Calculated properties

Q: What does r²SCAN give for a substitutional Cl impurity at the Ga site (next to 2 Ge) in Ga13Ge2 (R-3m) (1/26 substitution)?
A: The lattice parameter a is 8.291 angstrom, the unit cell dimension c is 17.69 angstrom, the mean dopant–neighbour distance over the 2 closest atoms is 2.392 angstrom and the change in average atomic volume is 0.635 %.

Q: What does GGA-PBE give for a substitutional Bi impurity at the Mo site (site 1 of 3) in TiMoN2 (P-6) (1/9 substitution)?
A: The lattice parameter a is 5.128 angstrom, the unit cell dimension c is 5.806 angstrom, the mean dopant–neighbour distance over the 6 closest atoms is 2.364 angstrom and the change in average atomic volume is 4.048 %.